First-principles data

RbVO(P2O7) (P2_1/c, No. 14) | r²SCAN | number of 4p electrons per rubidium atom in filled states: 6.0 | occupied Rb 4p band center relative to the valence band maximum: -7.97 eV | number of 3d electrons per vanadium atom in filled states: 2.9 | occupied V 3d band center relative to the valence band maximum: -3.72 eV | number of 3p electrons per phosphorus atom in filled states: 1.1 | occupied P 3p band center relative to the valence band maximum: -5.18 eV